First-principles data

| Compound | Symmetry | Case | Theory | Remark | Result |
|---|---|---|---|---|---|
| CaFe2(P2O7)2 | P-1 | (01-1) face, top layer 2 O, then O, from the bulk band edges | DFT-HSE06 | - | E_vac − E_VBM 9.14 eV |
| 1:2 ordered perovskite Ba3ZnTa2O9 | - | (10-10) face, top layer a half-occupied layer of BaZnO, then 2 O, from the bulk band edges | DFT-HSE06 | - | E_vac − E_VBM 5.98 eV |
| Ca2Pt2Ga3Sn | Cm | (001) face, top layer Ga, then Pt and, on the other side, top layer Sn, then CaPt | DFT-r2SCAN | - | average surface energy 1.03 J/m2; isotropic part of the mean tensile surface stress 0.7 N/m |
| AlB2-type TaB2 | - | boron vacancy (V_B) diffusion, path: the easiest | r2SCAN on a learned potential's paths | - | Em 1.43 eV |
| BeCN2 | I-42d | vacancy on the nitrogen sublattice | DFT-HSE06 | - | (+/0) CTL above the VBM 4.25 eV; donor ionization energy (+/0) 1.55 eV |
| 6-MnP4 | - | (001) face, top layer P, then P and Mn, from the bulk band edges | DFT-HSE06 | - | E_vac − E_CBM 4.64 eV |
| CaAl2Te4 | P4/nbm | Ca vacancy | r2SCAN+rVV10 with HSE06 band edges | - | unpaired-spin count for q = +1 1; unpaired-spin count for q = 0 0.00; unpaired-spin count for q = -2 0.00 |
| AgBiS2 | R-3m | hydrogen interstitial defect | DD-RSH-CAM | - | (+/0) CTL above the VBM 1.03 eV; donor ionization energy (+/0) 0.00 eV |
| CeMg2Ni9 | R-3m | (0001) face, top layer Ni, then Mg | DFT-r2SCAN | - | workfunction 3.61 eV |
| wolframite-type MgWO4 | P2/c | hydrogen interstitial defect | r2SCAN with HSE06 band edges | further charges may be stable | unpaired-spin count for q = +1 0.00; unpaired-spin count for q = 0 1 |
| BeP2 | C2/c | excess electron self-trapped as a small polaron | DFT-r2SCAN | no self-trapped carrier was found | energy gain of the trapped state over the delocalized state 0.00 eV |
| C15 YIr2 | Fd-3m | (100) face, top layer a half-occupied layer of Ir, then Y | DFT-r2SCAN | - | vertical relaxation of surface iridium (negative towards the centre of the slab) -0.20 Å |